Simulation summary

Compound	Space group	Case	Theory	Remark	Result
Ga3BP4	Amm2	-	MACE-MPA-0 (machine-learned potential)	without LO-TO splitting	highest-frequency Γ mode without LO–TO splitting 493 cm^-1
In6 Ir1 Se1 Te1	P-62c	-	PBEsol	-	average volume per atom 24.2 Å3/atom
Cd1 K1 O2 Rb1	I4mm	-1.5% (001) biaxial strain	HSE06	-	strain along the (001) plane normal 0.859 %
Ag4Cd2SnGeS8	Pm	-	PBEsol	-	m_e* 0.09 m_e
As2 Ga1 In1 O1 Rb2	Cm	under an applied pressure of 2 GPa	PBEsol	doubtful	m_e* 0.15 m_e
C1 In1 Sc2 Sn1	P4/mmm	lattice parameters set to AgSc2CSn values	r2SCAN	-	N(E) within ~0.2 eV of E_F 0.359 states/eV per atom
Ni7 Pd5 Sc2 Ti2	I-42m	+3% (001) biaxial strain	PBEsol	-	average volume per atom 13.4 Å3/atom
As2 C2 F12 N2 Te4	P2_1/c	under an applied pressure of 2 GPa	PET-OMat-S+D3(BJ) (machine-learned potential)	-	average volume per atom 16.7 Å3/atom
Al1 Cu1 Ti2	P2_1/m	[100] axis strained uniaxially by +2.4%	r2SCAN	-	theoretical electronic band gap 0.00 eV
Co1 K1 O2	R-3m	-	PBEsol	doubtful	directionally averaged hole effective mass (harmonic mean) 5.491 m_e
YZrPt2	P4/mmm	-	r2SCAN	-	E_form -1.16 eV/atom
SnTaS2Te2	P3m1	-	rev-vdW-DF2	-	average volume per atom 24.8 Å3/atom